| compound | symmetry | method | number of 3d electrons per copper atom in filled states | centroid of the occupied Cu 3d PDOS (EF = 0) [eV] | number of 3d electrons per zinc atom in filled states | centroid of the occupied Zn 3d PDOS (EF = 0) [eV] |
|---|---|---|---|---|---|---|
| Mg₆Cu₆Zn | P6/mmm | r2SCAN | 9.8 | -3.27 | 10 | -7.43 |